vdW-DF2 predicts that clean Si-Co-Si trilayer-terminated CoSi2(111) with adsorbed H2Se (intact molecule, surface coverage 0.91 nm^-2) (remark: at best metastable, as a reacted form is lower in r2SCAN+rVV10) has a shortest bond length between an Se atom of the adsorbate and an Co atom of the surface of 2.57 angstrom.